First-principles data

crystal; symmetry; system; theory; remark; result; measured
MnB₂ (manganese diboride); P6/mmm; -; DFT-LDA; not the ground state; "density of states within about 0.2 eV of the Fermi level 0.328 states/eV per atom; mean Fermi velocity 4.859 10⁵ m/s; spin polarisation near the Fermi level -2.88 %; largest spin moment on one atom 1.645 μB"; ordered moment = 2.6 μB (for Mn, 77 K)
intermetallic MnFe₂Pt₂Pd; P4/mmm; with the lattice vectors of MnFe₂Pt₂Ni; AM05; -; "density of states within about 0.2 eV of the Fermi level 0.892 states/eV per atom; spin polarisation near the Fermi level -13.54 %; largest spin moment on one atom 3.337 μB"; -